DFT results

compound; symmetry; system; theory; remark; ΔE_sub [eV]
InGaP2; R3m; Zn substituting for In (site 1 of 2), 1 in 8; LDA; doubtful: it includes the strain energy of another functional's geometry; 0.23